{"formula": "Si dangling bond (two Si and one O back bonds) near the interface of La-doped HfO2/SiO2/Si(001)", "case": "0.4 Å into the Si from interface 4, the lower (001) face of Si against SiO2, total charge 0, reaction: Si• + H2 → Si-H + H", "xc": "RPBE", "remark": "one path at one site in one model; the same calculation in HSE06 missed its lab check", "reaction energy at infinite separation of reactants and products [eV]": 1.07}
{"formula": "Si DB backed by three Si atoms near the Si(001)/SiO2 interface, interface model 3", "case": "0.8 Å into the Si from interface 2, total charge 0, reaction: Si• + HF → Si-F + H", "xc": "LC-ωPBE", "remark": "one path at one site in one model; not checked against measurements", "reaction energy at infinite separation of reactants and products [eV]": 0.29}